- lead(II) tellurate (C2/c): r²SCAN shifted to the HSE06 gap RI at 589 nm (34° from the c axis) 2.24, refractive index along the b axis at 589 nm 2.28, refractive index at 589 nm for light polarized at 19° to a 2.31
- FrLiMgSe2 (I-4m2): r²SCAN+rVV10 shifted to the HSE06 gap ordinary refractive index at 589 nm 2.16, n$_c$(589 nm) 2.15
- Tl$_2$PaSb$_2$S$_6$ (C2/m): r²SCAN+rVV10 shifted to the HSE06 gap RI at 589 nm (34° from the c axis) 2.91, refractive index at 589 nm for light polarized at 16° to a 3.09, refractive index along the b axis at 589 nm 3.09
- KScHBP2O9 (P-1): r²SCAN shifted to the HSE06 gap index of refraction at 589 nm along a principal axis tilted 25° from b 1.60, RI at 589 nm (37° from the c axis) 1.61, refractive index at 589 nm for light polarized at 23° to a 1.62
- K$_8$Co$_3$O$_8$ (C2/m): r²SCAN+U shifted to the HSE06 gap refractive index along the b axis at 589 nm 1.62, refractive index at 589 nm for light polarized at 35° to a 1.77, RI at 589 nm (18° from the c axis) 1.85
- HgGa$_2$Se$_2$S$_2$ (C2): r²SCAN+rVV10 shifted to the HSE06 gap refractive index along the b axis at 589 nm 2.77, refractive index at 589 nm for light polarized at 6° to a 2.82, refractive index (589 nm, nearly ⊥ ab plane) 2.92
- K$_2$MgSnPo$_4$ (I$\bar{4}$2m): r²SCAN+rVV10 shifted to the HSE06 gap ordinary refractive index at 589 nm 3.86, n$_c$(589 nm) 4.47
- CaMnSe$_2$ (R$\bar{3}$m): r²SCAN shifted to the HSE06 gap ordinary refractive index at 589 nm 2.58, n$_c$(589 nm) 2.55
- La3Ti3O8Se2 (P21/m): r²SCAN+U shifted to the HSE06 gap RI at 589 nm (55° from the c axis) 2.36, index of refraction at 589 nm along a principal axis tilted 20° from b 2.52, refractive index at 589 nm for light polarized at 31° to a 2.99
- RbYBe2Br8 (R-3): r²SCAN+rVV10 shifted to the HSE06 gap ordinary refractive index at 589 nm 1.88, n$_c$(589 nm) 1.89
- Sr$_3$Cu$_2$Sc$_2$O$_5$Se$_2$ (I4/mmm): r²SCAN shifted to the HSE06 gap ordinary refractive index at 589 nm 2.40, n$_c$(589 nm) 2.35
- dirubidium carbonate (P2$_1$/c): r²SCAN shifted to the HSE06 gap RI at 589 nm (30° from the c axis) 1.50, refractive index along the b axis at 589 nm 1.58, refractive index at 589 nm for light polarized at 21° to a 1.59
- Ga$_2$VBr$_8$ (C2/m): r²SCAN+U+rVV10 shifted to the HSE06 gap refractive index along the b axis at 589 nm 1.88, refractive index at 589 nm for light polarized at 39° to a 1.96, RI at 589 nm (36° from the c axis) 1.99
- RbCdInF$_6$ (Imma): r²SCAN shifted to the HSE06 gap refractive index n$_a$ at 589 nm 1.43, refractive index along the b axis at 589 nm 1.42, n$_c$(589 nm) 1.43
- BiTeBr (P63mc): r²SCAN+rVV10 shifted to the HSE06 gap ordinary refractive index at 589 nm 3.90, n$_c$(589 nm) 3.40
- CuHgSI (Pna21): r²SCAN+rVV10 shifted to the HSE06 gap refractive index n$_a$ at 589 nm 2.79, refractive index along the b axis at 589 nm 2.99, n$_c$(589 nm) 3.18
- molybdenum sulfoselenide (P$\bar{3}$m1): r²SCAN+rVV10 shifted to the HSE06 gap ordinary refractive index at 589 nm 5.12, n$_c$(589 nm) 3.31
- CsCuZnSe2 (Cmme): r²SCAN+rVV10 shifted to the HSE06 gap refractive index n$_a$ at 589 nm 2.40, refractive index along the b axis at 589 nm 2.27, n$_c$(589 nm) 2.39
- Rb2CuCr4O14·2H2O (P-1): r²SCAN shifted to the HSE06 gap refractive index at 589 nm for light polarized at 25° to a 1.83, index of refraction at 589 nm along a principal axis tilted 36° from b 1.90, RI at 589 nm (33° from the c axis) 1.98
- ZnS2O7 (P-1): r²SCAN shifted to the HSE06 gap index of refraction at 589 nm along a principal axis tilted 43° from b 1.60, RI at 589 nm (36° from the c axis) 1.61, refractive index at 589 nm for light polarized at 33° to a 1.61
- CsCeMo2O8 (P-3m1): r²SCAN+U shifted to the HSE06 gap ordinary refractive index at 589 nm 1.74, n$_c$(589 nm) 1.78
- Mn$_2$P$_3$O$_{10}$ (P$\bar{1}$): r²SCAN+U shifted to the HSE06 gap index of refraction at 589 nm along a principal axis tilted 48° from b 1.59, RI at 589 nm (6° from the c axis) 1.63, refractive index at 589 nm for light polarized at 34° to a 1.93
- CuFeIO$_6$ (Pc): r²SCAN shifted to the HSE06 gap n (λ = 589 nm, E nearly ⊥ bc) 2.49, refractive index along the b axis at 589 nm 2.51, RI at 589 nm (9° from the c axis) 2.52
- GdTmAg$_2$O$_4$ (P$\bar{3}$m1): r²SCAN shifted to the HSE06 gap ordinary refractive index at 589 nm 2.20, n$_c$(589 nm) 2.11